{"formula": "Sn-doped AlSb (F-43m, 2.7×10²⁰ cm⁻³, 1.56% of Al sites substituted)", "case": "periodic array of neutral dopants, at the undoped r2SCAN+rVV10 lattice, no spin-orbit coupling", "xc": "TASK on r²SCAN geometries", "remark": "not checked against measurements", "Sn share of the CB edge [%]": 2.8, "E_c(minority spin) − E_c(majority spin) [eV]": 0.019}